Calculated properties

Calculations on Fm-3m SrF2(110) on Pnma CaSnO3(001) with r2SCAN+rVV10 yield a work of separation of 0.948 J m-2, a shortest interfacial contact distance of 2.31 Å and an interface dipole of -0.801 eV.